ferroelectric orthorhombic (Pca2_1) Hf₀.₅Zr₀.₅O₂(001) sandwiched between short-circuited Si-terminated CoSi₂(001) electrodes, 12 cation planes across the film, ordered alloy configuration, misfit taken up by straining the fluorite-type CoSi₂, abrupt single-domain approximation, P measured from cubic fluorite by r²SCAN+rVV10 (remark: not checked against measurements; the electrode is strained by up to 5.1%) => electric field in the film perpendicular to the interfaces (positive in the polarisation direction) 0.0 MV/cm